Compound	Space group	System	Theory	Remark	Result	expt.
Ta2WCN2	#6	-	HSE03+SOC	-	theoretical band gap 0.0 eV	-
La6As2SbBi3	#12	1.5 GPa	HSE06	-	atomic volume 33 Å³/atom	-
tin sesquiselenide	#12	-	r²SCAN+D3(BJ)	-	electronic density of states near the Fermi level (within about 0.4 eV) 0.389 states/eV per atom	-
CaPbCl4	#123	-	optB88-vdW	-	elastic tensor component C13 22.41 GPa; elastic tensor component C33 80.47 GPa; elastic tensor component C44 4.65 GPa; ν (Hill average) 0.375; polycrystalline longitudinal elastic wave velocity v_l 3.743 km s⁻¹; transverse acoustic velocity v_T in polycrystalline form 1.674 km s⁻¹	-
beryllium selenide	#129	+0.5% uniaxial deformation along [100]	AK13	-	theoretical band gap 4.1 eV	unstrained BeSe (F-43m): band gap 4.2 eV
B5P2AsBi2	#5	-	optPBE-vdW	-	E_f 0.2 eV per atom	-
In3GaTe2SeS	#8	-	PET-OMat-S+D3(BJ) (machine-learned potential)	-	atomic volume 31 Å³/atom	-
Hg6S3Se2Te	#157	-	r2SCAN	-	lowest optical-branch frequency at the BZ center (negative for an imaginary mode) 17.99 cm-1	-
Mg4Cd3O7	#139	lattice fixed to that of Mg4Zn3O7	HSE06	-	theoretical band gap 1.9 eV	-
BeAu2Br4	#121	-	r2SCAN	-	lowest optical-branch frequency at the BZ center (negative for an imaginary mode) -32.56 cm-1; average high-frequency dielectric constant 4.581; isotropically averaged refractive index n(λ → ∞) 2.140	-
Pb2Sn2S3Te	Cm	-	HSE06	-	average nearest-neighbor distance around S (CN = 6) 3.009 Å	-
YSi	Cmcm	on the lattice of LuSi	HISS	without LO-TO splitting	highest Γ-point phonon frequency 402 cm-1	-
LiSr2AgO4	#123	-1.5% uniaxial deformation along [001]	MACE-MPA-0+D3(BJ) (machine-learned potential)	-	strain energy E_s 1.520 meV per atom; uniaxial stress (tension positive) -2.312 GPa	-
InGaSTe	#6	(001)-plane biaxial strain: +2%	PBEsol	doubtful	average high-frequency dielectric constant 13.40; isotropically averaged refractive index n(λ → ∞) 3.661	-
Al2NP	#115	-	PBEsol	-	unit cell dimension a 3.478 Å; cell length c 4.881 Å; ρ 2.783 g/cm³; average nearest-neighbor distance 2.058 Å; minimum first-shell coordination distance d_min of Al 1.980 Å; first-shell Al bond distance (max.) 1.980 Å	-
Li2AgSn	#216	-	PET-MAD-S 1.6 (machine-learned potential)	-	E_f -0.4 eV per atom	-
CaCu2SiAs	#107	-	LDA	-	electronic density of states near the Fermi level (within about 0.2 eV) 0.208 states/eV per atom	-
HfSSe	#11	-	GW (G0W0 from HSE06)	-	theoretical band gap 1.8 eV	-
NaAlSnPbO6	#146	-	r2SCAN	-	atomic volume 12 Å³/atom	-
TaCo2B2	#139	(110)-plane biaxial strain: -0.75%	r2SCAN	-	strain perpendicular to the (110) plane 0.391 %	-
In3GaAlP5	R3m	-	PET-OMAD-S (machine-learned potential)	-	atomic volume 23 Å³/atom	-
AgAlSnS4	I-4	+1.6% biaxial strain in the (001) plane	PBEsol	-	lowest optical-branch frequency at the BZ center (negative for an imaginary mode) 57.24 cm-1; average high-frequency dielectric constant 6.799; isotropically averaged refractive index n(λ → ∞) 2.607; optical anisotropy Δn (n_e − n_o) -0.072	-
CsAg5Bi2	#156	-	r2SCAN	without LO-TO splitting	highest Γ-point phonon frequency 154 cm-1	-
Zr4CN2O	#10	-	MACE-MPA-0 (machine-learned potential)	-	lowest optical-branch frequency at the BZ center (negative for an imaginary mode) 126.4 cm-1	-
MgCdZn2Te2S2	#3	-	PBEsol	-	electron effective mass m* 0.13 m_0	-
AuCuZnAl	#99	-	r2SCAN	-	product of resistivity and electron mean free path in the ab plane 10.35 10⁻¹⁶ Ω m²; c-axis resistivity scaling figure of merit (ρ_0λ) 12.21 10⁻¹⁶ Ω m²	-
GeIBr2	#12	-	HSE06+D3	-	minimum first-shell coordination distance d_min of I 2.493 Å; first-shell I bond distance (max.) 2.493 Å	-
MoW3Ir2Ni2	Fmm2	-	MACE-MPA-0 (machine-learned potential)	-	transverse acoustic velocity v_T in polycrystalline form 2.704 km s⁻¹; Debye temperature from elastic constants 372.3 K	-
CaHgCl2	#166	+2.25% shear, axes [0001] and [11-20]	r2SCAN	-	lowest optical-branch frequency at the BZ center (negative for an imaginary mode) 15.26 cm-1; average high-frequency dielectric constant 3.106; isotropically averaged refractive index n(λ → ∞) 1.762	-
NaCuHgSnSSe3	P1	-	PBEsol	-	transverse acoustic velocity v_T in polycrystalline form 1.512 km s⁻¹; Debye temperature from elastic constants 171.3 K	-
Mn2FeCoAl8	#139	-	r2SCAN	-	electronic density of states near the Fermi level (within about 0.4 eV) 0.299 states/eV per atom; spin polarization ratio near the Fermi energy -17.13 %; highest spin magnetic moment among all atomic sites 2.887 μ_B	-
Sc3In2YN6	#164	-	LDA	-	theoretical minimum vertical band gap 1.303 eV	-